DFT results

Fm3̄m Cu(100)/Pm3̄m KNiF₃(100) Schottky contact by r²SCAN+rVV10 with HSE06 band edges (remark: this method failed a lab check: a barrier's change between two metals on one substrate) -> Ec − EF at the interface 2.77 eV, EF − Ev at the interface 3.48 eV
P4/mmm FePd(001)/R3̄m Ba₃P₂O₈(011̄5) Schottky contact by r²SCAN+rVV10 with HSE06 band edges (remark: this method failed a lab check: a barrier's change between two metals on one substrate) -> Ec − EF at the interface 2.19 eV, EF − Ev at the interface 4.86 eV
P6/mmm YGa₂(112̄0)/P2₁/c Bi₂O₃(101̄) Schottky contact by r²SCAN+rVV10 with HSE06 band edges (remark: this method failed a lab check: a barrier's change between two metals on one substrate) -> Ec − EF at the interface 1.54 eV, EF − Ev at the interface 1.52 eV
Pbcn V2C(010) on C2/m ZnV2O6(001) by r²SCAN+rVV10 with HSE06 band edges (remark: this method failed a lab check: a barrier's change between two metals on one substrate) -> Ec − EF at the interface 0.496 eV, EF − Ev at the interface 3.09 eV
Ru(0001)/corundum-type In₂O₃(112̄0) interface by r²SCAN+rVV10 with HSE06 band edges -> Ec − EF at the interface -0.244 eV
Ta(110)/SrHfO₃(001) interface by r²SCAN+rVV10 with HSE06 band edges -> Ec − EF at the interface 1.46 eV
P-31c Ti6O(0001) on P6322 BaAl2O4(0001) by r²SCAN+rVV10 with HSE06 band edges (remark: this method failed a lab check: a barrier's change between two metals on one substrate) -> Ec − EF at the interface 1.12 eV, EF − Ev at the interface 4.51 eV
Bi(0001)/La₂O₃(0001) interface by r²SCAN+rVV10 with HSE06 band edges -> Ec − EF at the interface 2.74 eV
Fm-3m Cu(100) on I41/a AgTcO4(001) by r²SCAN+rVV10 with HSE06 band edges (remark: this method failed a lab check: a barrier's change between two metals on one substrate) -> Ec − EF at the interface 0.194 eV, EF − Ev at the interface 2.32 eV
R3̄m PtCoO₂(0001)/Pbca HfO₂(011) Schottky contact by r²SCAN+rVV10 with HSE06 band edges (remark: this method failed a lab check: a barrier's change between two metals on one substrate) -> Ec − EF at the interface 2.40 eV, EF − Ev at the interface 3.61 eV
Cd₂SeTe(110) contacted by NiSi by r²SCAN with HSE06 band edges (remark: this method failed a lab check: a barrier's change between two contacts on one III–V crystal; this method failed a lab check: a barrier's change between two nitrides or other such compounds on Si or Ge) -> Ec − EF at the interface -0.0446 eV, EF − Ev at the interface 1.14 eV
GaN–CaHfO₃ interface by r²SCAN with hybrid band edges (remark: a learned potential made the glass; this method failed a lab check: barrier for electrons) -> conduction band discontinuity (barrier for electrons) 1.64 eV
P3̄m1 Ta₂C(011̄1)/Ia3̄ La₂O₃(110) Schottky contact by r²SCAN+rVV10 with HSE06 band edges (remark: this method failed a lab check: a barrier's change between two metals on one substrate) -> Ec − EF at the interface 1.07 eV, EF − Ev at the interface 3.84 eV
Ni(111) on Y2O3(110) (bixbyite structure) by r²SCAN+rVV10 with HSE06 band edges -> Ec − EF at the interface 2.43 eV
Fm-3m Cu(111) on Pnma Ca2SiO4(100), fit 2 by r²SCAN+rVV10 with HSE06 band edges (remark: this method failed a lab check: a barrier's change between two metals on one substrate) -> Ec − EF at the interface 2.67 eV, EF − Ev at the interface 3.26 eV
Cu(111)/LaAlO₃(112̄0) interface by r²SCAN+rVV10 with HSE06 band edges -> Ec − EF at the interface 1.71 eV
InP(110) contacted by Mg by r²SCAN with HSE06 band edges (remark: this method failed a lab check: a barrier's change between two contacts on one III–V crystal; this method failed a lab check: a barrier's change between two nitrides or other such compounds on Si or Ge) -> Ec − EF at the interface 0.0296 eV, EF − Ev at the interface 1.31 eV
Fm-3m Cu(110) on Cmce BaSiN2(010), fit 2 by r²SCAN+rVV10 with HSE06 band edges (remark: this method failed a lab check: a barrier's change between two metals on one substrate) -> Ec − EF at the interface 2.46 eV, EF − Ev at the interface 1.68 eV
P-6m2 NbN(10-10) on Pm-3m BaZrO3(100) by r²SCAN+rVV10 with HSE06 band edges (remark: this method failed a lab check: a barrier's change between two metals on one substrate) -> Ec − EF at the interface 2.01 eV, EF − Ev at the interface 2.67 eV
P4/nmm ZrSiSe(001)/I4̄2m Cu₂HgSiTe₄(110) Schottky contact by r²SCAN+rVV10 with HSE06 band edges (remark: this method failed a lab check: a barrier's change between two metals on one substrate) -> Ec − EF at the interface 0.432 eV, EF − Ev at the interface 0.261 eV
P6₃/mcm Hf₅Ge₃(101̄0)/Im3̄ IrP₃(110) Schottky contact by r²SCAN+rVV10 with HSE06 band edges (remark: this method failed a lab check: a barrier's change between two metals on one substrate) -> Ec − EF at the interface 1.13 eV, EF − Ev at the interface -0.436 eV
Fm3̄m Co₂MnGe(100)/F4̄3m AlP(100) Schottky contact, lattice match 2 by r²SCAN+rVV10 with HSE06 band edges (remark: this method failed a lab check: a barrier's change between two metals on one substrate) -> Ec − EF at the interface 0.0601 eV, EF − Ev at the interface 2.21 eV
Cu(111)/single-layer GaSe by r²SCAN+rVV10 with HSE06 band edges (remark: this method failed a lab check: a barrier's change between two contacts, against spectra) -> Ec − EF at the interface 0.687 eV, EF − Ev at the interface 2.30 eV
Pm3̄m ScPd₃(100)/Pnma CaSnO₃(010) Schottky contact by r²SCAN+rVV10 with HSE06 band edges (remark: this method failed a lab check: a barrier's change between two metals on one substrate) -> Ec − EF at the interface 0.545 eV, EF − Ev at the interface 3.66 eV